[DFT-PBEsol] hexagonal dipotassium diselenide (space group P6̄2m), neutral K vacancy (site 1 of 2), supercell size: 36 atoms, chemical potential limit: K-rich: defect formation energy = 2.66 eV
[HISS] tetragonal Sc₄CoCu₃ (space group P4/mmm), (110) facet, 4.5 Å slab: calculated bandgap energy = 0.00 eV